Calculated properties

Formula	Space group	Functional	Energy of formation [eV per atom]	experiment
CsDyTe2	R-3m	hybrid DFT (HSE06)	-1.60	-
CoRuP2	P21	DFT (r2SCAN)	-0.59	-
Bi2GeS4	R-3m	HSE06+D3	-0.33	-
Pt4HgSn7	P-43m	DFT (r2SCAN)	-0.41	-
PdCu6Au6Zn3	P4/mmm	DFT (r2SCAN)	-0.13	-
Rb3Li3Fe2F12	Ia-3d	r²SCAN+U	-2.93	-
Ta8N13	Amm2	DFT (r2SCAN)	-1.24	-
LaYO3	R-3	hybrid DFT (HSE06)	-3.59	-
Al8C3N4	Cm	r²SCANh	-0.94	-
Sn3V4O16	P-1	DFT (r2SCAN)	-2.19	-
NaTl4In5Se10	I4/mcm	r²SCAN+rVV10	-0.72	-
HgZn7Sb16F64	C2/m	rev-vdW-DF2	-2.34	-
InGa3(BO3)4	P21/c	r²SCAN+rVV10	-2.37	-
Na3BiO4	P2/c	DFT (r2SCAN)	-1.53	formation enthalpy -288 kcal/mol, or -1.56 eV/atom (298 K)
La9Ta2PoO21	P1	r²SCANh	-3.40	-
Cu3ScS3	R-3	DFT (r2SCAN)	-0.94	-
Y4Bi4Sn6RuWO28	P1	r²SCANh	-2.19	-
Sr2Si3O8	P21/c	DFT (r2SCAN)	-3.19	-
Bi6CuHf6S19Cl5	P21/m	r²SCAN+rVV10	-1.21	-
W2NiOsB2	Pmn2_1	DFT (r2SCAN)	-0.21	-
K2Sr8Te9	R-3m	vdW-DF-cx	-1.63	-
ZnSO4	F-43m	DFT (r2SCAN)	-1.45	ZnSO4 (phase not stated): formation enthalpy -982.8 kJ/mol, or -1.698 eV/atom (298 K, anhydrous)
Ti6Al2Sn2N3	R-3m	DFT (r2SCAN)	-1.09	-
VWIn	P4/nmm	DFT (r2SCAN)	0.09	-
B2AsP	P3m1	DFT (r2SCAN)	-0.26	-
Mn3Co12Ir17B	P3m1	DFT (r2SCAN)	-0.04	-
Pm8Al3N6	P2/m	DFT (r2SCAN)	-1.29	-
AgInI2	I4/mcm	DFT (r2SCAN)	-0.41	-
TlBa2AgTe3	Cmce	r²SCAN+rVV10	-1.26	-
Ag4O2N2S	Pna21	r²SCANh	-0.04	-
TmSbO4	P-1	DFT (r2SCAN)	-2.66	-
Si2BP	I-42d	DFT (r2SCAN)	-0.20	-